{"formula": "ordered Ge0.5Si0.5O2(010) surface", "sg": "P2_12_12", "case": "slab thickness = 4.7 Å", "xc": "PBEsol", "remark": "doubtful: it includes the strain energy of another functional's geometry", "E_surf [J/m2]": 0.64}
{"formula": "beta-Ge3N4(0001) surface", "sg": "P6_3/m", "case": "slab thickness = 4.6 Å", "xc": "PET-OMAD-S (machine-learned potential)", "E_surf [J/m2]": 2.17}
{"formula": "CrSe2Ti(11-20) surface", "sg": "P-3m1", "case": "slab thickness = 7.1 Å", "xc": "PBE", "remark": "doubtful: it includes the strain energy of another functional's geometry", "E_surf [J/m2]": 0.46}
{"formula": "ordered W0.5Mo0.5Si2(100) surface", "sg": "C2/m", "case": "slab thickness = 15.6 Å", "xc": "PBEsol", "E_surf [J/m2]": 2.73}
{"formula": "tetrataenite (FeNi)", "case": "(110) face, slab thickness = 10.5 Å", "xc": "PET-OMat-S (machine-learned potential)", "E_surf [J/m2]": 2.48}
{"formula": "Ga2PAs", "sg": "Pmn21", "case": "(100) surface, 3.9 Å film", "xc": "PBE", "E_surf [J/m2]": 0.50}
{"formula": "hcp Zn", "sg": "P63/mmc", "case": "(0001) surface, 9.8 Å film", "xc": "PBE+D3(BJ)", "E_surf [J/m2]": 0.78, "experiment": "surface energy 0.575 J/m² (hcp, single crystal, (0001) face, cleavage)"}
{"formula": "AlSc3(0001) surface", "sg": "P6_3/mmc", "case": "slab thickness = 9.9 Å", "xc": "SevenNet-0 (machine-learned potential)", "E_surf [J/m2]": 1.11}
{"formula": "ZnTlGaO4", "sg": "R3m", "case": "(11-20) surface, 5.1 Å film", "xc": "PBEsol", "E_surf [J/m2]": 0.92}
{"formula": "Ge2Si4W3(001) surface", "sg": "C2/m", "case": "slab thickness = 18.0 Å", "xc": "PBE", "remark": "doubtful: it includes the strain energy of another functional's geometry", "E_surf [J/m2]": 2.60}
{"formula": "anatase (O2Ti)", "case": "(100) face, slab thickness = 3.8 Å", "xc": "SevenNet-0 (machine-learned potential)", "E_surf [J/m2]": 0.44, "experiment": "O2Ti (anatase, I41/amd): mean surface energy 0.74 J/m² (anhydrous surface)"}
{"formula": "Ge4Pt(100) surface", "sg": "P4/nbm", "case": "slab thickness = 12.0 Å", "xc": "PET-MAD-S 1.6 (machine-learned potential)", "E_surf [J/m2]": 0.81}
{"formula": "NbPdSi(001) surface", "sg": "Pnma", "case": "slab thickness = 11.1 Å", "xc": "PBEsol", "E_surf [J/m2]": 2.51}
{"formula": "GaPd2Sb(100) surface", "sg": "Pmn2_1", "case": "slab thickness = 3.7 Å", "xc": "MACE-MPA-0 (machine-learned potential)", "E_surf [J/m2]": 0.68}
{"formula": "B4 MgSe(10-10) surface", "case": "slab thickness = 14.6 Å", "xc": "PBEsol+D3", "remark": "doubtful: it includes the strain energy of another functional's geometry", "E_surf [J/m2]": 0.61}
{"formula": "Pb4Se5Sn(100) surface", "sg": "I4/mmm", "case": "slab thickness = 8.6 Å", "xc": "PBE", "remark": "doubtful: it includes the strain energy of another functional's geometry", "E_surf [J/m2]": 0.25}
{"formula": "C-type Lu2O7Si2(110) surface", "case": "slab thickness = 15.9 Å", "xc": "r2SCAN", "remark": "doubtful: it includes the strain energy of another functional's geometry", "E_surf [J/m2]": 1.17}
{"formula": "fcc Co(110) surface", "case": "slab thickness = 3.7 Å", "xc": "PBE", "E_surf [J/m2]": 2.47, "experiment": "Co (Fm-3m): mean surface energy 1.95 J/m² (solid-vapour, near melting point)"}
{"formula": "NbSi4Ti(110) surface", "sg": "F222", "case": "slab thickness = 4.2 Å", "xc": "PET-OMAD-S (machine-learned potential)", "E_surf [J/m2]": 1.94}
{"formula": "L12 Fe3Pd", "sg": "Pm-3m", "case": "(111) surface, 6.5 Å film", "xc": "WC", "remark": "doubtful: it includes the strain energy of another functional's geometry", "E_surf [J/m2]": 2.15}
{"formula": "Al2As3In(100) surface", "sg": "I-4m2", "case": "slab thickness = 8.2 Å", "xc": "PET-MAD-S 1.6 (machine-learned potential)", "E_surf [J/m2]": 0.72}
{"formula": "AsGaILi(11-20) surface", "sg": "R3m", "case": "slab thickness = 10.4 Å", "xc": "PBE", "E_surf [J/m2]": 0.33}
{"formula": "BeCTeTi(11-20) surface", "sg": "R3m", "case": "slab thickness = 8.4 Å", "xc": "PBE", "remark": "doubtful: it includes the strain energy of another functional's geometry", "E_surf [J/m2]": -1.02}
{"formula": "AuPd(11-20) surface", "sg": "R-3m", "case": "slab thickness = 5.7 Å", "xc": "EAM (force field)", "E_surf [J/m2]": 1.42}